At the r2SCAN level, CaSi7N10 (space group Pc) shows a mean Bader charge (Ca) of 1.62 e, a mean Bader charge (Si) of 3.20 e and a mean Bader charge (N) of -2.40 e.
According to r2SCAN, Ca2Pt2ZnSn3 (space group Cm) has a mean Bader charge (Ca) of 1.39 e, a mean Bader charge (Pt) of -1.53 e, a mean Bader charge (Zn) of 0.14 e and a mean Bader charge (Sn) of 0.05 e.
According to r2SCAN+rVV10, Y3RuI3 (space group No. 11) has a mean Bader charge (Y) of 1.58 e, a mean Bader charge (Ru) of -2.42 e and a mean Bader charge (I) of -0.77 e.
At the r2SCAN+rVV10 level, HgCdSe2 (space group No. 31) shows a mean Bader charge (Hg) of 0.44 e, a mean Bader charge (Cd) of 0.81 e and a mean Bader charge (Se) of -0.63 e.
According to r2SCAN, CsLaMo2O8 (space group P-3m1) has a mean Bader charge (Cs) of 0.91 e, a mean Bader charge (La) of 2.30 e, a mean Bader charge (Mo) of 2.72 e and a mean Bader charge (O) of -1.08 e.
At the r2SCAN+rVV10 level, RbAg2NbSe4 (space group No. 40) shows a mean Bader charge (Rb) of 0.86 e, a mean Bader charge (Ag) of 0.23 e, a mean Bader charge (Nb) of 1.63 e and a mean Bader charge (Se) of -0.74 e.
According to r2SCAN, NaLi2BeF6 (space group No. 15) has a mean Bader charge (Na) of 0.91 e, a mean Bader charge (Li) of 0.92 e, a mean Bader charge (Be) of 1.78 e and a mean Bader charge (F) of -0.75 e.
At the r2SCAN level, Au8Al2Si (space group No. 71) shows a mean Bader charge (Au) of -0.59 e, a mean Bader charge (Al) of 1.87 e and a mean Bader charge (Si) of 0.99 e.
According to r2SCAN+U, calcium manganese pyrophosphate (space group No. 2) has a mean Bader charge (Ca) of 1.68 e, a mean Bader charge (Mn) of 1.62 e, a mean Bader charge (P) of 3.88 e and a mean Bader charge (O) of -1.58 e.
At the r2SCAN+U+rVV10 level, NaPbMnBr5 (space group No. 15) shows a mean Bader charge (Na) of 0.90 e, a mean Bader charge (Pb) of 1.22 e, a mean Bader charge (Mn) of 1.31 e and a mean Bader charge (Br) of -0.69 e.
At the r2SCAN level, Y2PdPt (space group No. 11) shows a mean Bader charge (Y) of 1.69 e, a mean Bader charge (Pd) of -1.55 e and a mean Bader charge (Pt) of -1.84 e.
According to r2SCAN, Zr3GeB (space group Cmcm) has a mean Bader charge (Zr) of 1.34 e, a mean Bader charge (Ge) of -1.85 e and a mean Bader charge (B) of -2.19 e.